Rh3Al (Pm-3m): theory against experiment

Lattice constant a
- calculated, DFT (PBEsol): 3.781 Å
- measured: 3.808 Å (Cu3Au type)